First-principles data

Task: estimate the DFT-r2SCAN result for InGa$_{2}$B$_{2}$As$_{5}$ in Imm2.
Answer: average bond length from B to its 4 closest atoms 2.152 angstrom

Task: estimate the DFT-r2SCAN result for Ir$_{4}$In$_{4}$AlB in C2/m.
Answer: average bond length from B to its 4 closest atoms 2.099 angstrom and average bond length from Al to its 4 closest atoms 2.479 angstrom